DFT results

* rock-salt ZrC (Fm-3m): PBE electronic DOS in a window of about ±0.4 eV centered on the Fermi energy 0.159 states/eV per atom, max. Γ phonon freq. (computed cell) 532.7 cm⁻¹
* ordered Ge0.5Si0.5O2(100) surface (Pmn2_1), 8.4 Å thick film: HSE06@PBE calculated smallest direct gap 2.901 eV